Simulation summary

[Stillinger-Weber (force field)] rhombohedral ordered Cd0.2Zn0.8S0.8Se0.2 (R3m, no. 160): elastic stiffness constant C44 = 26.32 GPa, VRH Poisson's ratio = 0.334, longitudinal wave velocity of the polycrystalline aggregate = 5.215 km/s, speed of sound (shear waves, polycrystal) = 2.603 km/s, Debye temperature from elastic constants = 313.9 K
[HSE] tetragonal Co2HfSi2 (I4/mmm, no. 139), -3% (100) biaxial strain: mean atomic volume = 12.5 Å^3/atom
[HSE] tetragonal RbCaAs (P4/nmm, no. 129): mass per unit volume = 3.142 g/cm3, mean NN distance = 3.153 Å, unit-cell parameter a = 5.158 Å, cell parameter along the c axis = 7.965 Å, average of the 4 shortest interatomic distances from the As site = 2.971 Å
[BLYP] rhombohedral CsK2InCl6 (R-3, no. 148): mean electronic dielectric constant ε∞ = 2.421, static refractive index n(0) averaged over directions = 1.556, birefringence (ne − no) = 0.018
[r²SCAN] cubic nickel germanate (Fd-3m, no. 227), under 8 GPa: largest local magnetic moment (spin contribution) = 1.669 Bohr magnetons [measured: Ni2GeO4 (spinel, Fd-3m) at ambient pressure: ordered moment = 2.2 μB (for Ni, neutron diffraction)]
[r²SCAN] cubic TaRhCu4 (F-43m, no. 216): mass per unit volume = 11.85 g/cm3, mean NN distance = 2.503 Å, unit-cell parameter a = 6.707 Å, average of the 16 shortest interatomic distances from the Rh site = 2.811 Å
[optB88-vdW] tetragonal ordered Ba0.5Sr0.5MgSi0.25Ge0.75 (I4mm, no. 107) (remark: doubtful: it includes the strain energy of another functional's geometry): BaSrMg2Si2–BaSrMg2Ge2 mixing energy (P4mm endmembers as reference) = -1.127 meV per atom
[PET-OMat-S (machine-learned potential)] trigonal NiRh2Al3 (P-3m1, no. 164): mean atomic volume = 13.1 Å^3/atom